r2SCAN on HSE06 geometries predicts that the complex formed by aluminum replacing lanthanum and a vacant oxygen site (Al_La–Va_O) in A-type La2O3 (charge -2, spin 1, on the O site with 4 La at a mean 2.39 Å, about C1 symmetry, nucleus: La with 7 O at 2.32 to 2.73 Å, 6.76 Å from the atom with the most spin) (remark: hardly checked against measurements for such a metal; the ground state is unsure; probably depends on the cell's size; the orbital term is left out, and may be large; the isotropic part lacks core polarization) has an isotropic part of the ¹³⁹La hyperfine tensor of 15.3 MHz and a lanthanum-139 axial hyperfine parameter b (with A∥ = a + 2b) of -0.32 MHz.